DFT results

With PBEsol + dilute-defect thermodynamics, we obtain for Ti5Si3 in P63/mcm (0.2 at.% excess Ti) (remark: the same calculation in r2SCAN missed its lab check on diffusion in compounds; a lower path may exist) an apparent c-axis diffusion activation energy at 300 °C, Si antisite–vacancy complex mechanism, formation plus migration of 9.80 eV.
With r2SCAN + dilute-defect thermodynamics, we obtain for YSi in Cmcm (0.2 at% Si above stoichiometry) (remark: this method missed its lab check on diffusion in compounds; a lower path may exist) an apparent c-axis diffusion activation energy at 300 °C, Si antisite–vacancy complex mechanism, formation plus migration of 2.00 eV, an effective activation energy for divacancy-mediated diffusion along the c axis at 300 °C (formation + migration) of 4.91 eV and an effective activation energy of Si interstitial diffusion along the c axis at 300 °C (formation + migration) of 2.62 eV.
Calculations on W5Si3 in I4/mcm (0.2 at% Si above stoichiometry) with PBEsol + dilute-defect thermodynamics (remark: the same calculation in r2SCAN missed its lab check on diffusion in compounds; a lower path may exist) yield an apparent c-axis diffusion activation energy at 300 °C, Si antisite–vacancy complex mechanism, formation plus migration of 3.42 eV, an apparent c-axis diffusion activation energy at 300 °C, W antisite–vacancy complex mechanism, formation plus migration of 7.44 eV and an effective activation energy of W interstitial diffusion along the c axis at 300 °C (formation + migration) of 8.02 eV.